Calculated properties

Formula & Symmetry & System & Theory & Remark & Magnetic moment [Bohr magnetons per atom] \\
\hline
CsCoCrO$_4$ & Pmmn & - & PBE+U & - & 0.29 \\
CoFe$_7$ & Fm-3m & - & optB86b-vdW & - & 2.45 \\
Co4Ga & I4/m & spins alternating (001) planes & DFT (r2SCAN) & doubtful: it relaxed to a cell whose proportions differ from the given one's by over 8% & 0.00 \\
Y2FeC & Immm & +1% biaxial strain in the (001) plane, other dimensions held & DFT (r2SCAN) & - & 0.39 \\
HfTi$_2$Cr$_2$N$_5$ & R3m & (0001) in-plane biaxial strain of +0.8% & DFT (r2SCAN) & - & 0.52 \\
Mn2O3 & R-3 & - & DFT (LDA) & - & 1.60 \\
ordered VReSe$_{2.5}$Te$_{1.5}$ & P3m1 & - & TM & doubtful & 0.20 \\
K$_2$BaIrO$_4$ & I-4m2 & (001) in-plane biaxial strain of -2% & DFT-PBEsol & - & 0.00 \\
Mn3AuN & P-4m2 & -3% biaxial strain in the (110) plane & DFT-PBEsol & - & 0.00 \\
U$_2$RuGa$_8$ & P4/mmm & +1.6% uniaxial deformation along [001] & hybrid DFT (HSE06) & not the ground state; doubtful & 0.50 \\
O'3-sodium nickel oxide & C2/m & - & LDA+U & - & 0.25 \\
MgMnCo$_2$ & R-3m & - & hybrid DFT (HSE06) & - & 0.87 \\
PtFe$_2$Ni$_5$ & Cmmm & - & DFT (LDA) & - & 1.11 \\
RuNiAg$_5$Al & Pmm2 & - & DFT (r2SCAN) & - & 0.21 \\
CoAu$_7$Si$_2$ & I4/mmm & - & DFT (LDA) & - & 0.19 \\
Sc$_2$Ru$_3$Co & R-3m & +1% uniaxial deformation along [0001] & DFT (LDA) & - & 0.00 \\
La$_2$FeAlO$_6$ & Fm-3m & - & r²SCAN+rVV10 & doubtful: the run may have ended in a false, metastable or unconverged electronic or spin state & 0.23 \\
ZnNi$_5$ & Cmmm & - & DFT (r2SCAN) & - & 0.45 \\
Co8InSiAl6 & Fmmm & - & optPBE-vdW & - & 0.09 \\
TaMoCo$_5$Ni & P4/mmm & - & r²SCAN-L & - & 0.21 \\
MgCo$_2$ & Fd-3m & - & SCAN+rVV10 & - & 1.07 \\
MoRh$_2$Co & Cmcm & - & MN15-L & doubtful & 0.33 \\
CsErO2 & R-3m & - & TASK & - & 0.75 \\
Ni$_2$AgSn$_2$ & I4$_1$/amd & - & DFT-PBE & - & 0.00 \\